DFT results

Crystal & Space group & Theory & Result \\
\hline
TaWMo4Al2 & R-3m & PET-MAD-S 1.6 (machine-learned potential) & G$_{Hill}$ 76.96 GPa; VRH-averaged elastic modulus E 204.9 GPa; C11 322.0 GPa; C12 151.1 GPa; C13 134.0 GPa; C33 338.3 GPa \\
HgZnS$_2$ & Pna2$_1$, #33 & Stillinger-Weber (force field) & G$_{Hill}$ 20.48 GPa; VRH-averaged elastic modulus E 55.96 GPa; Poisson's ratio (Hill) 0.366; v$_L$ (polycrystal) 3.972 km s⁻¹; aggregate shear-wave velocity V$_S$ 1.826 km s⁻¹; Debye temperature (elastic) 217.6 K \\
Rb$_2$KOCl & Cmcm, #63 & SevenNet-l3i5 (machine-learned potential) & G$_{Hill}$ 9.19 GPa; VRH-averaged elastic modulus E 23.22 GPa; Poisson's ratio (Hill) 0.264; v$_L$ (polycrystal) 3.183 km s⁻¹; aggregate shear-wave velocity V$_S$ 1.803 km s⁻¹; Debye temperature (elastic) 190.6 K \\
CsCdAs & P4/nmm & DFT (r2SCAN) & G$_{Hill}$ 13.91 GPa; VRH-averaged elastic modulus E 34.35 GPa; C11 53.86 GPa; C12 11.08 GPa; C13 12.39 GPa; C33 25.76 GPa \\